HSE06 predicts that the Si-O pair (Si_Al–O_N) in w-AlN (charge +1, spin 1/2, about Cs symmetry, nucleus: Al with 4 N at 1.87 to 1.90 Å, 6.38 Å from the atom with the most spin, mean of 2 alike) (remark: this charge is never the stable one; rough, as it's sensitive to the k-mesh; the isotropic part lacks core polarization) has a smallest-magnitude principal component of A(²⁷Al) of 5.45 MHz, an intermediate-magnitude principal value of the ²⁷Al hyperfine tensor of 5.75 MHz and a ²⁷Al principal hyperfine constant Aii (largest in magnitude) of 5.95 MHz.